Calculated properties

Mo4GdRb5O16 (No. 10) by r2SCAN+U => volume 18.0 Å³/atom
Rh2Mg3Li (No. 227) by r²SCAN => calculated band gap 0.00 eV
MgHfF6 (Fm-3m) by HSE06 => calculated band gap 9.73 eV
Mg2Si5N8 (No. 9) by r²SCAN => density 2.97 g/cm³, energy above competing phases 56 meV/atom, cohesive energy 5.61 eV/atom